Computed values

* Sr2ZnSi3 (space group Cm): PET-OMat-S (machine-learned potential) lowest optical phonon at the zone centre (negative if imaginary) 71.35 cm⁻¹
* Cu2Ga2S3Te (space group P3m1): LAK density of states within about 0.2 eV of the Fermi level 0.203 states/eV per atom
* Na2Sr2AsPO8 (space group Amm2): r²SCAN+D3(BJ) mean electronic relative permittivity 2.633, long-wavelength refractive index (mean over directions) 1.623
* Zr2Lu3YP6 (space group Amm2): PBEsol volume 19.5 Å³ per atom
* MoSi2-type ZnTi2: r2SCAN formation energy -0.19 eV per atom
* Ge2TiNbO6 (space group R3): vdW-DF2 volume 15.7 Å³ per atom
* V2Ti4CN5 (space group P3m1): PET-OMAD-S (machine-learned potential) (remark: without LO-TO splitting) highest zone-center phonon frequency 773 cm⁻¹
* InHgBi2As2 (space group Pm): PET-OMat-S (machine-learned potential) lowest optical phonon at the zone centre (negative if imaginary) 22.35 cm⁻¹